CH3CH2CHC* → CH2CH2CHC* + H* on Ru(0001); r²SCAN+rVV10//rev-vdW-DF2 (remark: the same calculation in rev-vdW-DF2 missed its lab check); activation barrier relative to the adsorbed reactant: 0.64 eV
H loss from CH3CCHCCH3* to give CH3CCHCCH2* and H* on the Al-terminated (001) facet of θ-CuAl2 already covered by 10.9 O adatoms per nm², cell cross-section 1.46 nm^2; rev-vdW-DF2 (remark: this method missed its lab check on clean surfaces' barriers; the surface itself rearranges; the layer has a lower arrangement that the search missed; the barrier may be too high, as the path starts above the reactants' lowest state; the layer rearranges into a higher form than its reference, and a lower one may exist; may include a further rebuilding of the surface); activation barrier relative to the adsorbed reactant: 1.82 eV
surface reaction CH3CH(CH3)NCH_ads → CH3C(CH3)NCH_ads + H_ads on NiSi(111), Ni/Si termination; rev-vdW-DF2 (remark: this method missed its lab check); activation barrier relative to the adsorbed reactant: 1.01 eV
reaction Mo((CH3)3CN)N* → MoN* + (CH3)3CN* on Mo/N-terminated β-Mo2N(001); r²SCAN+rVV10//rev-vdW-DF2 (remark: the same calculation in rev-vdW-DF2 missed its lab check; the program warned about an electronic state); activation barrier relative to the adsorbed reactant: 0.97 eV
the reaction Si2Cl6* → 2 SiCl3* on Si-terminated PtSi(011) (axes b < a < c); rev-vdW-DF2 (remark: this method missed its lab check; DFT didn't follow the whole path); activation barrier relative to the adsorbed reactant: 0.45 eV; transition-state level on the energy profile, with the gas-phase reactant as zero: -0.05 eV
Mo(CH2CCH2)* → Mo* + CH2CCH2* on the Mo(321) surface; RPBE//rev-vdW-DF2; activation barrier relative to the adsorbed reactant: 0.68 eV
the reaction CoCl2* → CoCl* + Cl* on Co/Si-terminated CoSi(100); r²SCAN+rVV10//rev-vdW-DF2 (remark: the same calculation in rev-vdW-DF2 missed its lab check; the energy of spin polarization is rev-vdW-DF2's; the slab's lower magnetic state isn't used); activation barrier relative to the adsorbed reactant: 0.76 eV; transition-state level on the energy profile, with the gas-phase reactant as zero: -2.68 eV
reaction Ni(iPr-amd)2* → Ni(iPr-amd)* + iPr-amd* on Ni-terminated δ-Ni2Si(100) (axes b < a < c), iPr-amd: N,N'-diisopropylacetamidinate; RPBE//rev-vdW-DF2 (remark: DFT didn't follow the whole path; the reactant is unbound in this method, so this means little); activation barrier relative to the adsorbed reactant: 0.37 eV
the reaction SiH3SiH2SiH2* → SiH2SiH2* + SiH3* on Si-terminated C54-TiSi2(111); r²SCAN+rVV10//rev-vdW-DF2 (remark: the same calculation in rev-vdW-DF2 missed its lab check); activation barrier relative to the adsorbed reactant: 0.42 eV
C2H4* → CH2CH* + H* on Pt(111); rev-vdW-DF2 (remark: this method missed its lab check); activation barrier relative to the adsorbed reactant: 0.70 eV; transition-state level on the energy profile, with the gas-phase reactant as zero: -0.79 eV
reaction Ru(Me-amd)* → Ru* + Me-amd* on Ru/Si-terminated CsCl-type RuSi(110), Me-amd: N,N'-dimethylacetamidinate; r²SCAN+rVV10//rev-vdW-DF2 (remark: the same calculation in rev-vdW-DF2 missed its lab check); activation barrier relative to the adsorbed reactant: 0.61 eV
reaction Ir(EtCp)* → Ir(cyclo[C(CHCH3)CHCHCHCH])* + H* on Ir(211); rev-vdW-DF2 (remark: this method missed its lab check); activation barrier relative to the adsorbed reactant: 0.54 eV
C2H5(ads) → CH3CH(ads) + H(ads) on Si-terminated NiSi2(111); optB88-vdW//rev-vdW-DF2 (remark: the same calculation in rev-vdW-DF2 missed its lab check); activation barrier relative to the adsorbed reactant: 1.85 eV
reaction Hhfac* → hfac* + H* on Rh(111), Hhfac: hexafluoroacetylacetone (enol), hfac: hexafluoroacetylacetonate; RPBE//rev-vdW-DF2 (remark: the reactant is unbound in this method, so this means little); activation barrier relative to the adsorbed reactant: 0.92 eV
SiBrI(ads) → SiBr(ads) + I(ads) on Si-terminated Mo3Si(110); rev-vdW-DF2 (remark: this method missed its lab check); activation barrier relative to the adsorbed reactant: 0.14 eV
SiH3OCH(CH2N(CH3)2)(CH3)* → dmap* + SiH3* on Ni(111), dmap: 1-dimethylamino-2-propoxide; RPBE//rev-vdW-DF2 (remark: the path may rise further; it probably has a faster way to split; only an estimate, as no saddle converged; further bonds break past the saddle; the reactant is unbound in this method, so this means little); activation barrier relative to the adsorbed reactant: 0.08 eV
Si2H6* → 2 SiH3* on Si-terminated NbSi2(10-12); optB88-vdW//rev-vdW-DF2 (remark: the same calculation in rev-vdW-DF2 missed its lab check; it probably has a faster way to split; the saddle is mainly another motion than the bond's breaking); activation barrier relative to the adsorbed reactant: 0.29 eV; transition-state level on the energy profile, with the gas-phase reactant as zero: -0.53 eV
SiCl3CH3* → CH3* + SiCl3* step on Si-terminated RhSi(011), MnP prototype, with b < a < c; rev-vdW-DF2 (remark: this method missed its lab check; a structure isn't fully relaxed); activation barrier relative to the adsorbed reactant: 1.86 eV; transition-state level on the energy profile, with the gas-phase reactant as zero: 1.38 eV
splitting of the adsorbed amidinate complex Al(CH3CH(CH2)CH3)(Me-amd) into Al(Me-amd) and CH3CH(CH2)CH3 adsorbates on IrAl(110) terminated by aluminum and iridium, Me-amd: N,N'-dimethylacetamidinate; rev-vdW-DF2 (remark: this method missed its lab check); activation barrier relative to the adsorbed reactant: 0.95 eV
surface reaction Ti(NH3)I4(ads) → Ti(NH2)(HI)I3(ads) on TiN(100) with N/Ti termination; r²SCAN+rVV10//rev-vdW-DF2 (remark: the same calculation in rev-vdW-DF2 missed its lab check; further bonds break past the saddle; the top lies below the separated reactants or products); activation barrier relative to the adsorbed reactant: 1.52 eV
WI* + * → W* + I* on Si-terminated tetragonal WSi2(112), with * a surface site; RPBE//rev-vdW-DF2; activation barrier relative to the adsorbed reactant: 1.70 eV
SiHCH2CHCH2(ads) → SiCH2CHCH2(ads) + H(ads) on Si-terminated CoSi2(111); r²SCAN+rVV10//rev-vdW-DF2 (remark: the same calculation in rev-vdW-DF2 missed its lab check); activation barrier relative to the adsorbed reactant: 1.01 eV
loss of the I ligand from Al(CH3CH(CH3)O)I* to form Al(CH3CH(CH3)O)* and I* on Al-terminated gamma-TiAl(110); RPBE//rev-vdW-DF2; activation barrier relative to the adsorbed reactant: 0.71 eV
the reaction SiF* → F* + Si* on Mo/Si-terminated tetragonal MoSi2(110); r²SCAN+rVV10//rev-vdW-DF2 (remark: the same calculation in rev-vdW-DF2 missed its lab check); activation barrier relative to the adsorbed reactant: 0.89 eV